formula, space group, case, method, remark, result
CH3Cl adsorbed on the (010) surface of NiSi with mixed Ni/Si termination (lattice parameters b < a < c), -, -, r2SCAN+rVV10//rev-vdW-DF2, the same calculation in rev-vdW-DF2 missed its lab check on binding energies, harmonic Gibbs free energy of adsorption at 10 Pa and 200 °C 0.62 eV; harmonic Gibbs free energy of adsorption at 10 Pa and 300 °C 0.83 eV; harmonic Gibbs free energy of adsorption at 10 Pa and 400 °C 1.03 eV
a-In–Ga–Zn–O with cation ratio In:Ga:Zn = 5:1:3, -, "Zn atom (bonded to 4 O at 1.91 to 2.08 Å), sample 1, generated by quenching, no defect introduced", LAK on r2SCAN geometries, such values missed their lab check; a learned potential made the glass, C_Q (e²qQ/h) of ⁶⁷Zn 11.6 MHz
isolated neutral Kr–Pt atom pair, -, "lowest electronic state found, head-on collision, vs. center-of-mass energy", scalar-relativistic PBE0, not checked against measurements, minimum internuclear distance at a collision energy of 300 eV 0.944 Å; minimum internuclear distance at a collision energy of 1000 eV 0.701 Å; minimum internuclear distance at a collision energy of 3000 eV 0.514 Å
star-C4 adsorbed on Al/Sc-terminated Al3Sc(111), -, star-C4: three bare carbon atoms around a fourth, rev-vdW-DF2, -, "d_min(C–Al), adsorbate C to surface Al 2.06 Å; d_min(C–Sc), adsorbate C to surface Sc 2.10 Å; carbon–carbon bond length in the adsorbate 1.45 Å"
amorphous SiO2 with 4.1 OH per nm², -, "reaction O-H* + MoO2Cl2 → O-MoO2Cl* + HCl at a full inhibitor layer of (3-aminopropyl)triethoxysilane (bound by APTES + H* → SiC7H18NO2* + C2H6O; 1.4 per nm²), less one molecule per cell,, 1.45 nm² cell, gas at 10 Pa", transition-state theory on optB88-vdW//r2SCAN+rVV10, not checked against measurements; one patch of a glass that a learned potential made; the slab has a lower form; with estimated vibrations, "Arrhenius parameter Ea for the rate constant from the adsorbed state at 400 °C 1.26 eV; lg(k/s⁻¹) for the reaction starting from the adsorbed state, 400 °C 3.8; log10(k_rev/s⁻¹) at 400 °C 8.1; log10 of the reaction probability per impingement at T = 400 °C -5.5"
"SiH2N(C(CH3)(NCH3))(CH3)* → SiHN(C(CH3)(NCH3))(CH3)* + H* on Si-terminated RhSi(011) (MnP-type, b < a < c)", -, -, harmonic transition-state theory on rev-vdW-DF2, this method missed its lab check on barriers, "log₁₀ of the forward rate constant kf (s⁻¹) at 200 °C 10.6; log₁₀ of the forward rate constant kf (s⁻¹) at 300 °C 11.0; log₁₀ of the forward rate constant kf (s⁻¹) at 400 °C 11.4; log10 of the reverse rate constant in s⁻¹ at 300 °C, per site at unit coverages 9.9"
"bare, unpassivated (101) surface of the anatase polymorph of TiO2", -, "surface Ti atom (bonded to 5 O, and to N of the adsorbate; 0.8 Å below the adsorbate-free surface's top heavy atom; one of 2 alike) beside the adsorbed product of the step Hf(NMe2)4 → Hf(NMe2)3* + NMe2*, surface concentration Γ = 0.86 nm⁻²", r2SCAN ΔSCF on r2SCAN+rVV10 geometries, "its lab check passed, but had no case like this; its calibration, in a metal, may not carry over; the product may have lower forms; less sure, as electrons probably drifted into a level that the hole pulls down; less sure for a transition metal in a compound", "Ti 2p3/2 core ionization energy (relative to the vacuum level of the surface with no adsorbate, calibrated using one experimental peak) 463.09 eV"
Si, Fd-3m, "ordered alloy with Pb on 1 of 16 Si sites, neutral Si15Pb cell of symmetry F-43m, in shear on (111) along [11-2], other stresses relaxed", r2SCAN meta-GGA, -, ε⊥ (normal to the slip plane) at shear strain γ = 1.4% 0.0 %; ε⊥ (normal to the slip plane) at shear strain γ = 3.5% 0.0 %; ε⊥ (normal to the slip plane) at shear strain γ = 7% 0.1 %; ε⊥ (normal to the slip plane) at shear strain γ = 10.5% 0.1 %; ε⊥ (normal to the slip plane) at shear strain γ = 14% 0.1 %; ε⊥ (normal to the slip plane) at shear strain γ = 17.5% 0.1 %
gaseous BCl(PH3), -, name: chloro(phosphine)boron, r2SCAN-D4//ωB97X-D3(BJ), not checked against measurements, anion VDE (rearranged anion structure) 0.94 eV
isolated neutral Zn–Tc atom pair, -, "lowest-lying state found, measured from the free-atom dissociation limit", scalar-relativistic LDA, not checked against measurements, interaction energy at a separation of 0.7 Å 579.9 eV; interaction energy at a separation of 0.8 Å 339.0 eV; interaction energy at a separation of 0.9 Å 207.6 eV; interaction energy at a separation of 1 Å 130.1 eV; interaction energy at a separation of 1.1 Å 82.37 eV; interaction energy at a separation of 1.2 Å 52.46 eV
the Σ29 (423)[11-2] symmetric tilt grain boundary in fluorite NiSi2, -, -, DFT (PBEsol), not checked against measurements, work of separation (W_sep) 1.81 J/m^2
Nb adatom on (001)-oriented D022 Al3Nb with an outermost layer of Al, -, most stable bulk-truncated termination, RPBE + transition-state theory with r2SCAN vibrations, the same calculation in r2SCAN missed its lab check on pure metals' adatoms; its lowest form is Nb on Al's site plus Al adatom; uses lower magnetic states in which it wasn't relaxed; this ideal face wouldn't be stable in equilibrium, log₁₀(Dd / cm² s⁻¹) at 300 °C -22.7; common logarithm of the surface mass-transport product δD (cm³/s) in stoichiometric material at 100 °C -54.6; common logarithm of the surface mass-transport product δD (cm³/s) in stoichiometric material at 300 °C -39.5; common logarithm of the surface mass-transport product δD (cm³/s) in stoichiometric material at 400 °C -35.3
the reaction hfac* + CH3OH* → Hhfac* + CH3O* on Rh(211), -, "Hhfac: hexafluoroacetylacetone (enol), hfac: hexafluoroacetylacetonate", harmonic transition-state theory on rev-vdW-DF2, this method missed its lab check on barriers, "log10(kf/s⁻¹) at 200 °C, per site at unit coverages 9.4; log10(kf/s⁻¹) at 300 °C, per site at unit coverages 9.9; log10(kf/s⁻¹) at 400 °C, per site at unit coverages 10.2; log10 of the reverse rate constant in s⁻¹ at 300 °C, per site at unit coverages 7.6"
"SiH(SiH3)(OH)-SiH3 + HO2⁻ reaction in water (Si–Si bond oxidation, silicon cluster model)", -, "extra explicit H2O: 3, etchant: 1 mol/L, reaction type: multistep oxidation", ωB97M-V/C-PCM//B3LYP-D4, this method missed its lab check; the change with temperature is unreliable, lg(k/s⁻¹) per bond from Eyring theory at 80 °C and c(etchant) = 1 mol/L 8.7
"Mo(110), with half a layer of O in threefold hollows (2×1)", -, "O atom (bonded to C, and to 2 Mo of the surface) of intact adsorbed tricarbonyl(1,3-cyclohexadiene)ruthenium, coverage 0.89 per nm²", r2SCAN on r2SCAN+rVV10 geometries, "at best metastable, as a reacted form is lower", ground-state Bader charge of O -1.14 e; Bader charge of O with the core hole (hole charge included) -0.76 e; core-hole-induced increase in the adsorbate's Bader electron count (overestimates CT) 0.83
gas-phase dissociation MePO3H2⁺ → CH3PO2OH + H⁺, -, parent molecule: methylphosphonic acid, ωB97M-V//ωB97X-D3(BJ), not checked against measurements, D(0 K) 8.18 eV